Calculated properties

Within DD-r2SCANH with spin-orbit coupling, NaAsP2S6 in #1 is found to have a difference between the lowest direct and fundamental band gaps (E_dir − Eg) in DD-r2SCANH of 0.50 eV. alpha-quartz germanium(IV) oxide in #154 (carriers: electrons, per-atom: 0.05) was studied in r²SCAN, where its Tc at 0.05 e/atom electron doping (r2SCAN) equals 0.0 K, its anisotropic Tc at a doping of 0.05 electrons per atom (r2SCAN) equals 0.0 K, its electron-phonon coupling strength calculated with r2SCAN for 0.05 added electrons per atom equals 0.26 and its α²F-weighted log-average phonon energy from r2SCAN with 0.05 excess electrons per atom equals 36.2 meV.